{"compound": "Sc9Sn3C2", "space_group": "P-3m1", "method": "r2SCAN", "G [GPa]": 54.0, "Young's modulus E [GPa]": 135, "Poisson's ratio (μ)": 0.25, "calculated density [g/cc]": 4.68, "bulk modulus under hydrostatic loading [GPa]": 89.3, "universal anisotropy index A^U": 0.38}
{"compound": "BiAlRhO₆", "space_group": "P-31c", "method": "r2SCAN", "local magnetic moment on Rh [Bohr magnetons]": 0.45, "local magnetic moment on O [Bohr magnetons]": 0.07}
{"compound": "Y₂ScIn₃", "space_group": "P4/mmm", "method": "r2SCAN", "4d orbital population per Y atom (occupied states)": 2.2, "centre of gravity of the occupied Y 4d states with respect to the Fermi energy [eV]": -2.03, "3d orbital population per Sc atom (occupied states)": 1.9, "centre of gravity of the occupied Sc 3d states with respect to the Fermi energy [eV]": -1.72, "5s orbital population per In atom (occupied states)": 1.2, "centre of gravity of the occupied In 5s states with respect to the Fermi energy [eV]": -6.03}
{"compound": "Ba₂PbTeO₆", "space_group": "C2/m", "method": "r2SCAN", "V_zz(Ba) [×10²¹ V/m²]": -5.44, "EFG asymmetry parameter η at the Ba site": 0.84, "Ba quadrupolar coupling magnitude [MHz]": 31.1, "highest ν_NQR(Ba) [MHz]": 17.2, "V_zz(Pb) [×10²¹ V/m²]": -1.49, "EFG asymmetry parameter η at the Pb site": 0.86}
{"compound": "Cu₃O₂(PO₄)", "space_group": "Cmc2₁", "method": "r2SCAN", "volume [Å³/atom]": 11.5}
{"compound": "Fe2MoO4", "space_group": "C2/m", "method": "r²SCAN+U", "d_NN(Fe–O) [Å]": 1.87, "d_NN(Mo–O) [Å]": 2.11}
{"compound": "Ba₃CaU₂O₉", "space_group": "P-3m1", "method": "r²SCAN+U", "V_zz(Ca) [×10²¹ V/m²]": -0.068, "EFG asymmetry parameter η at the Ca site": 0.00, "Ca quadrupolar coupling magnitude [MHz]": 0.067, "highest ν_NQR(Ca) [MHz]": 0.014}
{"compound": "Nb₃V", "space_group": "Cmcm", "method": "r2SCAN", "average Nb Bader charge [e]": -0.05, "average V Bader charge [e]": 0.16}
{"compound": "TiRhAu₂", "space_group": "P4/nmm", "method": "r2SCAN", "remark": "metallic, and in good metals electrons carry most of the heat", "ratio of bulk modulus to shear modulus": 3.24, "longitudinal sound velocity [km/s]": 4.19, "v_t [km/s]": 1.96, "Debye-averaged speed of sound [km/s]": 2.21, "θ_Debye [K]": 261, "κ_L,min [W/(m K)]": 0.71}
{"compound": "GaHfCl₅", "space_group": "C2/c", "method": "r²SCAN+rVV10 shifted to the HSE06 gap", "refractive index n (λ → ∞)": 1.96, "ε_∞": 3.84, "589 nm refractive index": 2.04, "birefringence Δn at long wavelengths": 0.103, "birefringence at a wavelength of 589 nm": 0.125, "Abbe number (ν_d)": 17}
{"compound": "Sr₄Ni₃C₅", "space_group": "C2/m", "method": "r2SCAN", "worst-axis resistivity scaling figure of merit ρ_0 × λ [×10⁻¹⁶ Ω m²]": 191}
{"compound": "CrGeSe₃", "space_group": "R-3", "method": "r²SCAN+rVV10", "average spin moment m_s per Cr site including the moments it induces [Bohr magnetons]": 3}
{"compound": "Ni₃Bi₂", "space_group": "P-3m1", "method": "r²SCAN+rVV10", "3d orbital population per Ni atom (occupied states)": 8.9, "centre of gravity of the occupied Ni 3d states with respect to the Fermi energy [eV]": -1.85, "6s orbital population per Bi atom (occupied states)": 1.9, "centre of gravity of the occupied Bi 6s states with respect to the Fermi energy [eV]": -11.09, "6p orbital population per Bi atom (occupied states)": 3.3, "centre of gravity of the occupied Bi 6p states with respect to the Fermi energy [eV]": -3.28}
{"compound": "Ca₃Pd", "space_group": "Pnma", "method": "r2SCAN", "g(E_F) [per eV per atom]": 0.59}
{"compound": "Rb₂NaAcCl₆", "space_group": "P2₁/c", "method": "r²SCAN+rVV10", "average Rb Bader charge [e]": 0.87, "average Na Bader charge [e]": 0.89, "average Ac Bader charge [e]": 2.24, "average Cl Bader charge [e]": -0.81}
{"compound": "BaSr₂Ca₁₀", "space_group": "Fmmm", "method": "r2SCAN", "net spin moment [μB per atom]": 0.00}